[r2SCAN] tetragonal Ba₄ZnTiOs₂O₁₂ in No. 123: net magnetic moment μ = 0.0 Bohr magnetons per atom
[PBE] orthorhombic CaMgZn in No. 62: net magnetic moment μ = 0.0 Bohr magnetons per atom
[r2SCAN+rVV10] tetragonal Sr₈Cu₄Mn₃O₂₀ in No. 123 (remark: the magnetic order is undecided): net magnetic moment μ = 0.4 Bohr magnetons per atom
[HSE06] tetragonal CdInAlTe₄ in No. 82: net magnetic moment μ = 0.0 Bohr magnetons per atom
[r2SCAN] tetragonal Y₄In₂O in No. 139: net magnetic moment μ = 0.0 Bohr magnetons per atom
[r2SCAN] monoclinic Sc₃Hg₄C in No. 11: net magnetic moment μ = 0.0 Bohr magnetons per atom
[r2SCAN+rVV10] tetragonal Th₂N₂Te in No. 139: net magnetic moment μ = 0.0 Bohr magnetons per atom
[r2SCAN] monoclinic RuTeSe in No. 10: net magnetic moment μ = 0.0 Bohr magnetons per atom
[PBE] hexagonal Li₂BC₃ in No. 191: net magnetic moment μ = 0.0 Bohr magnetons per atom
[r2SCAN+rVV10] K2PdBr4Cl2 in I4/mmm: net magnetic moment μ = 0.0 Bohr magnetons per atom
[r2SCAN0] KBF4 in Cmcm: net magnetic moment μ = 0.0 Bohr magnetons per atom
[r2SCAN] alumotantite (AlTaO₄): net magnetic moment μ = 0.0 Bohr magnetons per atom
[r2SCAN] α-eucryptite (LiAlSiO₄) in No. 146: net magnetic moment μ = 0.0 Bohr magnetons per atom
[r2SCAN+rVV10] monoclinic Se₆BrCl₂ in No. 8: net magnetic moment μ = 0.0 Bohr magnetons per atom
[r2SCAN+rVV10] monoclinic Nb₉Se in No. 12: net magnetic moment μ = 0.0 Bohr magnetons per atom
[r2SCAN] tetragonal V₂H in No. 77: net magnetic moment μ = 0.0 Bohr magnetons per atom
[r2SCAN] trigonal Rb₂Au₇ in No. 164: net magnetic moment μ = 0.0 Bohr magnetons per atom
[r2SCAN+U] orthorhombic CaCoV₂O₅ in No. 20: net magnetic moment μ = 0.0 Bohr magnetons per atom
[r2SCAN+rVV10] monoclinic Tl₂HgBr₄ in No. 4: net magnetic moment μ = 0.0 Bohr magnetons per atom
[r2SCANh] tetragonal Na₄CoO₄ in No. 114: net magnetic moment μ = 0.6 Bohr magnetons per atom
[r2SCAN+rVV10] Hg2B2O5 in P21/m: net magnetic moment μ = 0.0 Bohr magnetons per atom
[PBE] tetragonal Ge in No. 140: net magnetic moment μ = 0.0 Bohr magnetons per atom
[r2SCAN] monoclinic TmHf₃Ni₄ in No. 6 (remark: 4f moments left out): net magnetic moment μ = 0.0 Bohr magnetons per atom
[r2SCAN+rVV10] wurtzite MgS in P63mc: net magnetic moment μ = 0.0 Bohr magnetons per atom